{"compound": "TaRh2Au", "space_group": "#59", "method": "r²SCAN", "unscreened intraband plasma energy [eV]": 3.55, "smallest principal value of unscreened ħω_p [eV]": 3.02, "lowest-energy plasmon [eV]": 13.38, "solar-weighted absorptance of an optically thick sample [%]": 42, "VLT (10 nm film) [%]": 16, "width of the energy range where the principal components of Re ε differ in sign [eV]": 0.00}